Y₃PdAg₂In₃(11-21) (P-6)
functional: RPBE
adsorption energy of whole N2 in RPBE: -0.24 eV

YNiGa(1 0 1) (Pnma)
functional: RPBE
adsorption energy of whole N2 in RPBE: -0.62 eV

KCaRu₄P₄(0 1 0) (Cmmm)
functional: RPBE
adsorption energy of whole N2 in RPBE: -0.32 eV
energy of N2's fragments side by side in RPBE: 1.08 eV

NdRhSi(2 1 0) (P2₁3)
functional: RPBE
adsorption energy of whole N2 in RPBE: -0.25 eV

CaOs₂B₂(1 1 1) (Fddd)
functional: RPBE
adsorption energy of whole N2 in RPBE: -1.20 eV

NdNiAl(1 0 1) (Pnma)
functional: RPBE
adsorption energy of whole N2 in RPBE: -0.69 eV

TcAuAl₂(1 1 1) (P4/mmm)
functional: RPBE
adsorption energy of whole N2 in RPBE: -0.71 eV

ThRhSbN(0 0 1) (P4/nmm)
functional: RPBE
adsorption energy of whole N2 in RPBE: -0.26 eV